{"compound": "4H-silicon carbide", "system": "As at the C position (As_C), 4H polytype, C(h) site, q = +1, no phonon-carrier scattering, directionally averaged", "method": "r²SCAN + T-matrix and Boltzmann transport", "remark": "this method missed its lab check on dopants that give free carriers; the defect's scattering is probably a little low", "defect density required to reduce the lattice thermal conductivity by 10% at 300 K [cm^-3]": 2.9e+18, "defect density required to reduce the lattice thermal conductivity by 50% at 300 K [cm^-3]": 6.5e+19}